Compound	System	Method	Remark	Result
near-interface V_O at the cation-terminated In0.5Ga0.5As(001)/Al2O3 interface	0.1 Å into the In0.5Ga0.5As from interface 1, the upper cation-terminated (001) face of In0.5Ga0.5As against Al2O3, total charge +1, reaction: H in the O vacancy → the vacancy + H on a nearby anion	HSE06	one path at one site in one model; not checked against measurements	Ea,fwd 1.49 eV; reverse activation energy 1.69 eV; reaction energy (negative = exothermic) -0.20 eV
amorphous multicomponent oxide with In, Ga and Zn cations in a mole ratio of 2:1:1	O atom (bonded to 1 In, 1 Ga and 2 Zn; 3.34 Å from the defect) at an O vacancy holding one H (charge +1; as H on metal; the missing O was bonded to 3 In and 1 Zn; nearest metals Zn at 1.9 Å, In at 2.2 Å, In at 2.4 Å, In at 2.6 Å and In at 3.5 Å)	r²SCAN	such values missed their lab check; a learned potential made the glass	nuclear quadrupole coupling constant C_Q of ¹⁷O 2.46 MHz; ηQ 0.85
HCOOH(a) → COOH(a) + H(a) on the Mo(110) surface with a preadsorbed bromine density of 5.3 atoms/nm²	slab cell with a surface area of 1.12 nm²	harmonic transition-state theory on r²SCAN+rVV10//rev-vdW-DF2	the same calculation in rev-vdW-DF2 missed its lab check on clean surfaces' barriers; the barrier may be too high, as the path starts above the reactants' lowest state; the layer rearranges into a higher form than its reference, and a lower one may exist; any barrier to entering the layer is left out	log10 of the reactive uptake coefficient at 300 °C, excluding site blocking by the layer 0.0
Si(110) with all other surface sites terminated by H	reaction Si2Cl6(g) → Si2Cl5* + Cl* (dissociative adsorption) at two bonded surface atoms (bare Si and bare Si), A_cell = 1.25 nm²	RPBE//r²SCAN+rVV10	not checked against measurements	pre-reaction adsorption energy (negative = energetically favorable) 0.25 eV; E_rxn of the product vs. separated reactants -0.82 eV